Compound, Case, Method, Maximum host displacement Δr_max due to all F atoms in the cell [angstrom], Elastic energy stored in the cell's host lattice by all its fluorine atoms [eV]
surface-bound F atom on the Si-terminated ZrSi₂(021) slab, "axes c < a < b, the most weakly bound atom of an adsorbed layer of 9.8 F atoms/nm² (6 per cell), with the others left on the surface, most stable site", rev-vdW-DF2, 0.62, 2.37
subsurface F interstitial in Al-terminated γ-TiAl(110), "indices of the four-atom cell, the most weakly bound atom of an adsorbed layer of 4.4 F atoms/nm² (3 per cell), with the others left on the surface, most stable site up to 2.15 Å deep", rev-vdW-DF2, 0.64, 1.67